According to strained cells' levels (r2SCAN, without spin-orbit coupling), Ag2 Mg1 Si1 Te4 (I-42m) (temperature: 600, bands: hse06, carriers: holes, doping: 19) has a hole deformation potential of 1.7 eV. At the strained cells' levels (r2SCAN, without spin-orbit coupling) level, CdZn<sub>2</sub>O<sub>3</sub> (cadmium zinc oxide) (Cc) shows a hole deformation potential of 2.0 eV. At the strained cells' levels (r2SCAN, without spin-orbit coupling) level, Cu<sub>2</sub>HfSe<sub>3</sub> (copper hafnium selenide) (C2/m) (temperature: 900, bands: hse06, carriers: holes, doping: 19) shows a hole deformation potential of 1.8 eV. According to strained cells' levels (r2SCAN, without spin-orbit coupling), ZnWN<sub>2</sub> (zinc tungsten nitride) (P6<sub>3</sub>/mmc) has a hole deformation potential of 3.4 eV. According to strained cells' levels (r2SCAN, without spin-orbit coupling), Mg<sub>3</sub>Cd<sub>5</sub>Sb<sub>8</sub> (magnesium cadmium antimonide) (P1) (temperature: 900, bands: hse06, carriers: holes, doping: 19) has a hole deformation potential of 1.2 eV. At the strained cells' levels (r2SCAN, without spin-orbit coupling) level, LiNbTcBi (F-43m) (temperature: 300, bands: hse06, carriers: holes, doping: 19) shows a hole deformation potential of 0.9 eV. According to strained cells' levels (r2SCAN, without spin-orbit coupling), As3 Hg4 P5 (P1) (temperature: 600, bands: hse06, carriers: holes, doping: 19) has a hole deformation potential of 2.1 eV. According to strained cells' levels (r2SCAN, without spin-orbit coupling), Ge3Ir2Te3 (R-3) (temperature: 300, bands: hse06, carriers: holes, doping: 19) has a hole deformation potential of 2.7 eV. According to strained cells' levels (r2SCAN, without spin-orbit coupling), S4 Sn5 Te1 (Cmc2<sub>1</sub>) (temperature: 600, bands: hse06, carriers: holes, doping: 19) has a hole deformation potential of 3.0 eV. At the strained cells' levels (r2SCAN, without spin-orbit coupling) level, Pb<sub>4</sub>MgSe<sub>5</sub> (lead magnesium selenide) (C2/m) (temperature: 600, bands: hse06, carriers: holes, doping: 19) shows a hole deformation potential of 3.2 eV.